Computed values

Q: What does r2SCAN+rVV10 give for monoclinic Rb₂AgHg₂Cl₈ (C2/m)?
A: The largest phonon frequency in the Brillouin zone is 347 1/cm, the zone-center wavenumber ν_LO of the highest longitudinal mode is 346 1/cm, the arithmetic mean of the phonon frequencies is 126 1/cm, the Debye temperature θ_D from the average phonon frequency is 242 K, the maximum phonon gap is 42 1/cm and the ZPVE is 23.4 meV atom⁻¹.

Q: What does r2SCAN give for hexagonal Fe₆Ge₂Si (P6̄2m)?
A: The largest phonon frequency in the Brillouin zone is 478 1/cm, the arithmetic mean of the phonon frequencies is 216 1/cm, the Debye temperature θ_D from the average phonon frequency is 414 K, the maximum phonon gap is 109 1/cm, the ZPVE is 40.2 meV atom⁻¹ and the specific heat at constant volume at 298 K is 0.398 J g⁻¹ K⁻¹.

Q: What does r2SCAN+rVV10 give for triclinic TlBi₂Cl₇ (P1̄)?
A: The largest phonon frequency in the Brillouin zone is 286 1/cm, the zone-center wavenumber ν_LO of the highest longitudinal mode is 284 1/cm, the arithmetic mean of the phonon frequencies is 124 1/cm, the Debye temperature θ_D from the average phonon frequency is 239 K, the maximum phonon gap is 0 1/cm and the ZPVE is 23.1 meV atom⁻¹.

Q: What does r2SCAN give for orthorhombic Ca₃(BH₄)₃(BO₃) (Cmc2₁)?
A: The largest phonon frequency in the Brillouin zone is 2496 1/cm, the zone-center wavenumber ν_LO of the highest longitudinal mode is 2496 1/cm, the arithmetic mean of the phonon frequencies is 930 1/cm, the Debye temperature θ_D from the average phonon frequency is 1784 K, the maximum phonon gap is 1023 1/cm and the ZPVE is 172.9 meV atom⁻¹.

Q: What does r2SCAN+U give for tetragonal CrVAsO₆ (P4₂nm)?
A: The largest phonon frequency in the Brillouin zone is 810 1/cm, the arithmetic mean of the phonon frequencies is 442 1/cm, the Debye temperature θ_D from the average phonon frequency is 848 K, the maximum phonon gap is 8 1/cm, the ZPVE is 82.2 meV atom⁻¹ and the specific heat at constant volume at 298 K is 0.563 J g⁻¹ K⁻¹.

Q: What does r2SCAN give for rhombohedral ZrTaC₂ (R3̄m)?
A: The largest phonon frequency in the Brillouin zone is 697 1/cm, the arithmetic mean of the phonon frequencies is 375 1/cm, the Debye temperature θ_D from the average phonon frequency is 719 K, the maximum phonon gap is 205 1/cm, the ZPVE is 69.7 meV atom⁻¹ and the specific heat at constant volume at 298 K is 0.250 J g⁻¹ K⁻¹.

Q: What does r2SCAN+U give for CaFeTeO6 (P312) (remark: Force constants that were fitted to randomly displaced supercells do give a clearly imaginary mode, which these waves may have missed)?
A: The largest phonon frequency in the Brillouin zone is 734 1/cm, the zone-center wavenumber ν_LO of the highest longitudinal mode is 733 1/cm, the arithmetic mean of the phonon frequencies is 380 1/cm, the Debye temperature θ_D from the average phonon frequency is 729 K, the maximum phonon gap is 24 1/cm and the ZPVE is 70.7 meV atom⁻¹.

Task: estimate the r2SCAN result for D019 WIr3 (P63/mmc).
Answer: largest phonon frequency in the Brillouin zone 211 1/cm, arithmetic mean of the phonon frequencies 154 1/cm, Debye temperature θ_D from the average phonon frequency 295 K, maximum phonon gap 0 1/cm, ZPVE 28.6 meV atom⁻¹ and specific heat at constant volume at 298 K 0.125 J g⁻¹ K⁻¹

Task: estimate the r2SCAN result for ZrRhP (Pnma) (remark: may be too low, without LO-TO splitting).
Answer: largest phonon frequency in the Brillouin zone 377 1/cm

Task: estimate the r2SCAN result for tetragonal LaOCl (P4/nmm).
Answer: largest phonon frequency in the Brillouin zone 536 1/cm, zone-center wavenumber ν_LO of the highest longitudinal mode 536 1/cm, arithmetic mean of the phonon frequencies 222 1/cm, Debye temperature θ_D from the average phonon frequency 425 K, maximum phonon gap 43 1/cm and ZPVE 41.2 meV atom⁻¹

Task: estimate the r2SCAN result for cubic Pd₂Sc₂O₇ (Fd3̄m).
Answer: largest phonon frequency in the Brillouin zone 746 1/cm, arithmetic mean of the phonon frequencies 398 1/cm, Debye temperature θ_D from the average phonon frequency 764 K, maximum phonon gap 50 1/cm, ZPVE 74.1 meV atom⁻¹ and specific heat at constant volume at 298 K 0.482 J g⁻¹ K⁻¹

Q: What does r2SCAN give for tetragonal MgZrN₂ (I4₁/amd)?
A: The largest phonon frequency in the Brillouin zone is 731 1/cm, the zone-center wavenumber ν_LO of the highest longitudinal mode is 717 1/cm, the arithmetic mean of the phonon frequencies is 366 1/cm, the Debye temperature θ_D from the average phonon frequency is 702 K, the maximum phonon gap is 0 1/cm and the ZPVE is 68.1 meV atom⁻¹.

Q: What does r2SCAN+rVV10 give for monoclinic Sn(NH₂)₂F₂ (C2/m)?
A: The largest phonon frequency in the Brillouin zone is 3514 1/cm, the zone-center wavenumber ν_LO of the highest longitudinal mode is 3514 1/cm, the arithmetic mean of the phonon frequencies is 976 1/cm, the Debye temperature θ_D from the average phonon frequency is 1872 K, the maximum phonon gap is 1722 1/cm and the ZPVE is 181.4 meV atom⁻¹.

Q: What does r2SCAN give for monoclinic BaMg₂Si₂O₇ (C2/c)?
A: The largest phonon frequency in the Brillouin zone is 1059 1/cm, the zone-center wavenumber ν_LO of the highest longitudinal mode is 1059 1/cm, the arithmetic mean of the phonon frequencies is 448 1/cm, the Debye temperature θ_D from the average phonon frequency is 859 K, the maximum phonon gap is 136 1/cm and the ZPVE is 83.3 meV atom⁻¹.

Q: What does r2SCAN give for orthorhombic Rb₂BeF₄ (Pnma)?
A: The largest phonon frequency in the Brillouin zone is 884 1/cm, the zone-center wavenumber ν_LO of the highest longitudinal mode is 884 1/cm, the arithmetic mean of the phonon frequencies is 280 1/cm, the Debye temperature θ_D from the average phonon frequency is 537 K, the maximum phonon gap is 242 1/cm and the ZPVE is 52.0 meV atom⁻¹.

Q: What does r2SCAN give for Mg2PdF8 (C2/m)?
A: The largest phonon frequency in the Brillouin zone is 689 1/cm, the zone-center wavenumber ν_LO of the highest longitudinal mode is 688 1/cm, the arithmetic mean of the phonon frequencies is 323 1/cm, the Debye temperature θ_D from the average phonon frequency is 620 K, the maximum phonon gap is 56 1/cm and the ZPVE is 60.1 meV atom⁻¹.

Task: estimate the r2SCAN result for orthorhombic ZnMnScS₄ (Imma).
Answer: largest phonon frequency in the Brillouin zone 384 1/cm, arithmetic mean of the phonon frequencies 209 1/cm, Debye temperature θ_D from the average phonon frequency 401 K, maximum phonon gap 6 1/cm, ZPVE 38.9 meV atom⁻¹ and specific heat at constant volume at 298 K 0.540 J g⁻¹ K⁻¹

Q: What does r2SCAN give for monoclinic FeSbS (P2₁/c)?
A: The largest phonon frequency in the Brillouin zone is 443 1/cm, the zone-center wavenumber ν_LO of the highest longitudinal mode is 443 1/cm, the arithmetic mean of the phonon frequencies is 248 1/cm, the Debye temperature θ_D from the average phonon frequency is 476 K, the maximum phonon gap is 17 1/cm and the ZPVE is 46.2 meV atom⁻¹.

Q: What does r2SCAN+U give for Y2W2O7 (C2/m)?
A: The largest phonon frequency in the Brillouin zone is 790 1/cm, the arithmetic mean of the phonon frequencies is 341 1/cm, the Debye temperature θ_D from the average phonon frequency is 654 K, the maximum phonon gap is 21 1/cm, the ZPVE is 63.4 meV atom⁻¹ and the specific heat at constant volume at 298 K is 0.325 J g⁻¹ K⁻¹.

Task: estimate the r2SCAN result for SrN (C2/m) (remark: may be too low, without LO-TO splitting).
Answer: largest phonon frequency in the Brillouin zone 1486 1/cm

Q: What does r2SCAN give for tetragonal Na₅Pr₄Ge₄O₁₆F (I4̄)?
A: The largest phonon frequency in the Brillouin zone is 835 1/cm, the zone-center wavenumber ν_LO of the highest longitudinal mode is 835 1/cm, the arithmetic mean of the phonon frequencies is 318 1/cm, the Debye temperature θ_D from the average phonon frequency is 610 K, the maximum phonon gap is 187 1/cm and the ZPVE is 59.2 meV atom⁻¹.

Q: What does r2SCAN give for monoclinic BiCu(PO₄)₂ (P2₁/m) (remark: has imaginary modes; may be too low, without LO-TO splitting)?
A: The largest phonon frequency in the Brillouin zone is 1091 1/cm.

Task: estimate the r2SCAN+U result for AgNi(SO4)2 (C2/m) (remark: has imaginary modes; may be too low, without LO-TO splitting).
Answer: largest phonon frequency in the Brillouin zone 1218 1/cm

Task: estimate the r2SCAN result for BiIrSe (P213).
Answer: largest phonon frequency in the Brillouin zone 216 1/cm, zone-center wavenumber ν_LO of the highest longitudinal mode 215 1/cm, arithmetic mean of the phonon frequencies 148 1/cm, Debye temperature θ_D from the average phonon frequency 283 K, maximum phonon gap 17 1/cm and ZPVE 27.4 meV atom⁻¹

Task: estimate the r2SCAN+U result for tetragonal CuMg₆MnO₈ (P4/mmm) (remark: has imaginary modes; may be too low, without LO-TO splitting).
Answer: largest phonon frequency in the Brillouin zone 621 1/cm

Q: What does r2SCAN give for La6TaO12 (R-3) (remark: may be too low, without LO-TO splitting)?
A: The largest phonon frequency in the Brillouin zone is 696 1/cm.

Task: estimate the r2SCAN result for triclinic SrAsO₃ (P1).
Answer: largest phonon frequency in the Brillouin zone 898 1/cm, zone-center wavenumber ν_LO of the highest longitudinal mode 898 1/cm, arithmetic mean of the phonon frequencies 335 1/cm, Debye temperature θ_D from the average phonon frequency 643 K, maximum phonon gap 195 1/cm and ZPVE 62.3 meV atom⁻¹

Task: estimate the r2SCAN+rVV10 result for orthorhombic Ba₂SrSnO (Imma) (remark: has imaginary modes; may be too low, without LO-TO splitting).
Answer: largest phonon frequency in the Brillouin zone 334 1/cm

Task: estimate the r2SCAN result for orthorhombic LaMg₂TaN₄ (Pmn2₁).
Answer: largest phonon frequency in the Brillouin zone 844 1/cm, zone-center wavenumber ν_LO of the highest longitudinal mode 844 1/cm, arithmetic mean of the phonon frequencies 367 1/cm, Debye temperature θ_D from the average phonon frequency 703 K, maximum phonon gap 55 1/cm and ZPVE 68.2 meV atom⁻¹

Q: What does r2SCAN give for tetragonal BaSr₁₁Al₄O₁₆F₄ (P422)?
A: The largest phonon frequency in the Brillouin zone is 823 1/cm, the zone-center wavenumber ν_LO of the highest longitudinal mode is 823 1/cm, the arithmetic mean of the phonon frequencies is 298 1/cm, the Debye temperature θ_D from the average phonon frequency is 571 K, the maximum phonon gap is 183 1/cm and the ZPVE is 55.4 meV atom⁻¹.

Q: What does r2SCAN give for tetragonal NpPS₄ (I4₁/acd)?
A: The largest phonon frequency in the Brillouin zone is 591 1/cm, the arithmetic mean of the phonon frequencies is 243 1/cm, the Debye temperature θ_D from the average phonon frequency is 467 K, the maximum phonon gap is 126 1/cm, the ZPVE is 45.3 meV atom⁻¹ and the specific heat at constant volume at 298 K is 0.326 J g⁻¹ K⁻¹.

Q: What does r2SCAN give for triclinic CaIrBO₅ (P1̄) (remark: has imaginary modes; may be too low, without LO-TO splitting)?
A: The largest phonon frequency in the Brillouin zone is 942 1/cm.